Calculated properties

Formula  Symmetry  Functional  Result
Pt$_{2}$Ge$_{3}$  R$\bar{3}$c  r2SCAN  ρλ product along the least favorable axis 32.4 ×10⁻¹⁶ Ω m²
NaCo₂(SO₃)₂(OH)·H₂O  P1̄  r²SCAN+U+rVV10  total magnetic moment per atom 0.00 Bohr magnetons per atom
PdAsO4  C2/c  HSE06  maximum absolute local magnetic moment on Pd (atomic-sphere integration) 0.52 Bohr magnetons; maximum absolute local magnetic moment on O (atomic-sphere integration) 0.15 Bohr magnetons
RaCaCl$_{4}$  P2/c  r²SCAN+rVV10  zz component of the Ra electric-field-gradient tensor in its principal axis system -5.94 ×10²¹ V/m²; η of the EFG at Ra 0.47; zz component of the Ca electric-field-gradient tensor in its principal axis system 1.22 ×10²¹ V/m²; η of the EFG at Ca 0.95; size of the Ca NMR quadrupolar coupling C$_{Q}$ 1.21 MHz; highest nuclear quadrupole resonance frequency of calcium 0.233 MHz
Mg$_{7}$Ag$_{2}$Ga  P3m1  r2SCAN  DOS at the Fermi level 0.34 per eV per atom
CsBiVI$_{6}$  P312  r²SCAN+U+rVV10 shifted to the HSE06 gap  photon energy at which the direct absorption coefficient reaches 1 μm⁻¹ 3.13 eV; theoretical absorption onset relative to the band gap 0.10 eV; photon energy at which the direct absorption coefficient reaches 10 μm⁻¹ 3.36 eV; α$_{direct}$ at λ = 589 nm 0.00 per μm; ideal solar cell efficiency for a 0.5 μm thick absorber with direct absorption only 3.1 %
Y6Ru5Au  Immm  r2SCAN  Im ε$_{inter}$ at ħω = 0.5 eV 59; Im ε$_{inter}$ at ħω = 0.75 eV 33; Im ε$_{inter}$ at ħω = 1 eV 26; Im ε$_{inter}$ at ħω = 1.25 eV 22; Im ε$_{inter}$ at ħω = 1.5 eV 18; Im ε$_{inter}$ at ħω = 2 eV 11
CsCmS$_{2}$  R$\bar{3}$m  r²SCAN+rVV10  zz component of the Cs electric-field-gradient tensor in its principal axis system -16.4 ×10²¹ V/m²; η of the EFG at Cs 0.00; size of the Cs NMR quadrupolar coupling C$_{Q}$ 1.36 MHz; highest nuclear quadrupole resonance frequency of cesium 0.291 MHz; zz component of the S electric-field-gradient tensor in its principal axis system -0.168 ×10²¹ V/m²; η of the EFG at S 0.15